DFT results

According to PBEsol, the (110) surface of Ti4CuZn (P4/mmm) (10.3 Å film) has a work function of 4.1 eV.
According to PBEsol, In5Ir2 (001) (C2/c, #15) (11.4 Å thin film) has a work function of 4.1 eV.
According to PBEsol, a (001) surface slab of Cu4Pt (thickness ≈ 7 Å, Ag substituted for the outermost Cu) has a work function of 4.9 eV.
At the r2SCAN level, the (100) surface of Pt2NiCu3 (C2/m) (11.7 Å film) shows a work function of 4.8 eV.
According to LDA, ZnRhRuTi (110) (F-43m, #216) (10.6 Å thin film) has a work function of 4.9 eV.
At the PBEsol level, a (0001) surface slab of MnCr2 (parent-cubic {111} orientation, with a thickness of about 12 Å) shows a work function of 4.1 eV.
According to HSEsol, Mg3CaSr2 (110) (P4/mmm, #123) (5.7 Å thin film) has a work function of 2.8 eV.
According to r2SCAN, a (110) film of Fe4IrAl5 (about 8 Å thick, with Ga for the outermost Al) (remark: doubtful) has a work function of 4.6 eV.
According to r2SCAN, AlZn2BaGe (100) (I4mm, #107) (8.9 Å thin film) has a work function of 3.4 eV.
According to r2SCAN, Ni2PdTi3 (101) (P4/mmm, #123) (10.8 Å thin film) has a work function of 4.2 eV.
At the PBEsol level, AgZrHf (100) (I4mm, #107) (6.4 Å thin film) shows a work function of 3.6 eV.
At the r2SCAN level, a (001) film of Ti3SiC (about 12 Å thick (on the ordered crystal's own axes), with Hf for the outermost Ti) shows a work function of 3.9 eV.
At the HISS level, SnLaMg (100) (P4/nmm, #129) (9.2 Å thin film) shows a work function of 3.5 eV.
At the HSE06 level, PdHfAs (10-10) (P-62m, #189) (23.0 Å thin film) shows a work function of 4.0 eV.
At the PBEsol level, the (10-10) surface of Ca6PdBi2 (P-62m) (21.7 Å film) shows a work function of 2.9 eV.
According to PBEsol, a (010) surface slab of Al2ZnPt3Zr3 (film thickness ca. 12 Å, Miller–Bravais indices {10-10} in the hexagonal parent, Pd substitution at the outermost Pt positions) has a work function of 3.9 eV.
According to HSE06, the (10-11) surface of Mn3Ge (P63/mmc) (9.0 Å film) (remark: doubtful) has a work function of 3.9 eV.
At the HSE06 level, a neutral Te vacancy (next to 2 Hf and 1 Zr) in a sheet of HfZrS2Te2 (36-atom cell) shows a work function of 4.7 eV.
According to HSE06, In3Ti4 (0001) (P63/m, #176) (11.8 Å thin film) has a work function of 4.3 eV.
According to HSE06, Pt5Rh6Ta (010) (Cmmm, #65) (11.6 Å thin film) has a work function of 5.2 eV.
At the LDA level, the (101) surface of CuAl5 (P4/mmm) (13.6 Å film) shows a work function of 4.1 eV.
According to PBEsol, Ti2CO (110) (I41/amd, #141) (9.0 Å thin film) has a work function of 3.2 eV.
According to PBEsol, ZnPt5 (101) (P4/mmm, #123) (10.7 Å thin film) has a work function of 5.2 eV.
At the BLYP level, the (100) surface of Sc3Pd2 (P4/mbm) (10.9 Å film) shows a work function of 2.7 eV.